Calculated properties

[r2SCAN+U] K2Co2O5 in C2/m: calculated least direct gap = 1.80 eV